Computed values

Compound, Symmetry, Theory, States at Fermi level with spin-orbit coupling [per eV per atom]
Au5SrBa8, No. 12, r2SCAN, 0.71